Simulation summary

- interstitial C at the asymmetric 53° grain boundary (12 -10 -2 3)/(-4 -6 10 13) in hcp Ru, site ranked 3 of 123 from the most stable by a learned potential, 0.77 solute atoms per nm²: LAK + Landauer transport (remark: the same calculation in r2SCAN missed its lab check on pure metals' clean boundaries) specific resistance added to the clean boundary's -0.008 fΩ m², specific resistance 0.787 fΩ m², mean electron reflection probability (incident from the (12 -10 -2 3) grain) 51.9 %, mean electron reflection probability (incident from the (-4 -6 10 13) grain) 59.2 %, Landauer conductance per area 0.7059 ×10¹⁵ S/m²
- Ru at the Σ11 (113)[1-10] symmetric tilt grain boundary in fcc Rh, substituting for Rh, 8.35 solute atoms per nm²: LAK + Landauer transport (remark: the same calculation in r2SCAN missed its lab check on pure metals' clean boundaries; the solute hardly binds there; the solute's site lies off the boundary plane; may not be converged) specific resistance added to the clean boundary's 0.088 fΩ m², specific resistance 0.274 fΩ m², mean electron reflection probability 39.5 %, Landauer conductance per area 1.442 ×10¹⁵ S/m²
- B at the Σ9 (221)[1-10] symmetric tilt grain boundary in fcc Cu, interstitial segregant, 1.3 atoms/nm² of boundary: r²SCAN + Landauer transport (remark: this method missed its lab check on pure metals' clean boundaries; may not be converged) specific resistance added to the clean boundary's 0.012 fΩ m², specific resistance 0.261 fΩ m², mean electron reflection probability 23.0 %, Landauer conductance per area 0.8780 ×10¹⁵ S/m²
- B at the Σ3 (111)[1-10] symmetric tilt grain boundary in bcc Mo, interstitial segregant, 2.91 atoms/nm² of boundary: LAK + Landauer transport (remark: the same calculation in r2SCAN missed its lab check on pure metals' clean boundaries) specific resistance added to the clean boundary's 0.015 fΩ m², specific resistance 0.819 fΩ m², mean electron reflection probability 48.8 %, Landauer conductance per area 0.5957 ×10¹⁵ S/m²